Computed values

According to transition-state theory on optB88-vdW//r2SCAN+rVV10, the reaction [C5H8O2]H* + RuO4 → [C5H8O2]ORuO2(OH)* at a full inhibitor layer of pivalic acid (bound by tBuCOOH + OH* → C5H9O2* + H2O; 2.8 per nm²) on amorphous SiO2 with 4.1×10¹⁴ OH/cm² (1.45 nm² supercell, gas pressure 10 Pa) (remark: not checked against measurements; one patch of a glass that a learned potential made; the slab has a lower form; with estimated vibrations) has an activation energy of the reaction from the adsorbed state, from the local Arrhenius slope at 250 °C of 1.42 eV, a log10 of the first-order rate constant for reaction of the adsorbed species, in s⁻¹, at 250 °C of -1.5, a log10 of the reverse rate constant in s⁻¹ at 250 °C of -4.0 and a log10 γ (γ = reaction probability per collision) at 250 °C of -11.4.
According to LAK on r2SCAN geometries, 3C-SiC:Ga (F-43m, [Ga] = 1.5×10²¹ cm⁻³, 3.12% of Si sites) (regularly spaced neutral dopants, constrained to the pristine r2SCAN cell, no SO coupling) (remark: not checked against measurements) has an energy of the VBM above the Fermi level for the undoped host at the same hole concentration, assuming rigid bands of 0.163 eV and a DOS at the Fermi level in the rigid-band approximation (undoped host, same hole density) of 1.3e+22 per eV per cm³.
According to ωB97M-V/SMD//B3LYP-D4 with no outer waters, the [Co(C2H3N3)(H2O)5]³⁺ complex in water (octahedral, singlet, ligand bound by 1 ring N, protonated at ring N; ligand, in any protonation state: 1,2,4-triazole) has a Co–N(ring) Wiberg bond index of 0.47, a lowest Co–H2O bond order (Wiberg) of 0.30 and a largest Co–O(water) Wiberg bond index of 0.38.
At the r2SCAN level, an ordered alloy with C on 1 of 16 Si sites in Si (silicon) in No. 227 (Si15C (F-43m), uncharged cell) shows a lattice constant a_avg expressed for the parent unit cell of 5.312 Å and a (V_alloy − V_host) per C atom of -22.2 Å^3.
At the CCSD(T)//ωB97X-D3(BJ) level, the gas-phase dissociative ionization e⁻ + P(OMe)2 → P(OMe)⁺ + OCH3 + 2 e⁻ (remark: not checked against measurements) shows a 0 K thermochemical threshold energy of 11.52 eV.
According to HSE06 on r2SCAN geometries, a Zn atom (bonded to 4 O; to 5 O without the defect; 3.92 Å from the defect) at an O vacancy (charge 0; the missing O was bonded to 2 In, 1 Ga and 1 Zn; nearest metals In at 1.9 Å, Zn at 2.0 Å, Ga at 2.0 Å, In at 2.1 Å and Zn at 3.3 Å) in amorphous InGaZnO4 (remark: such values missed their lab check; a learned potential made the glass) has a ⁶⁷Zn quadrupole coupling constant (C_Q) of 42.6 MHz.
At the rev-vdW-DF2 level, the Si(CH3)2(OH)/Ru(0001) adsorption system shows a shortest interfacial Si–Ru bond, adsorbate Si to surface Ru of 2.39 Å, a shortest interfacial O–Ru bond, adsorbate O to surface Ru of 2.23 Å, a longest C-Si bond length in the adsorbate of 1.91 Å and an intramolecular Si–O bond length of the adsorbed species of 1.76 Å.
At the DD-r2SCAN level, substitutional cadmium on the hafnium site (CdHf) in monoclinic hafnium dioxide (total spin moment of 1 μB in the -1 charge state and 0 μB in the -2 charge state) (remark: one charge is never the lowest (negative U); the host also self-traps holes; such barriers missed their lab check, and real ones can be far lower) shows an Eb (Marcus), hole capture, q = -2 of 0.03 eV.